First-principles data

InScSTe2, sheet, +1% biaxial strain in its plane by GGA-PBEsol (remark: doubtful) -> electron affinity 4.7 eV
GeSb2SeTe3, two-dimensional structure by HSE06@PBE (remark: doubtful) -> electron affinity 4.2 eV
Sc6SSe4Te4, sheet by GGA-PBEsol (remark: doubtful) -> electron affinity 5.1 eV
stannic sulfide, two-dimensional structure by PBE0@PBE -> electron affinity 4.5 eV